Simulation summary

When Co-for-Te substitution in a freestanding 2H-phase MoTe₂ monolayer is calculated with rev-vdW-DF2 (remark: not checked against measurements), the formation energy when neutral (from hcp Co and solid Te) is 3.07 eV.